Computed values

Task: estimate the HISS result for a (100)-oriented CoFeSrSi2 surface (I-4m2) (7.9 Å slab) (remark: doubtful: it includes the strain energy of another functional's geometry).
Answer: surface energy 0.41 J/m²

Task: estimate the DFT-HSE06 result for a neutral O-site vacancy (V_O) (site 1 of 4) in HgB4O7 (Pmn21) (48 atoms per supercell) (remark: doubtful: the moment doesn't fit the electron count, so bands are partly filled on this k-mesh).
Answer: calculated widest gap near the Fermi level 2.697 eV, calculated gap between filled and empty levels 0.000 eV, net spin moment of the cell 1 μB and largest spin moment on one atom 0.430 μB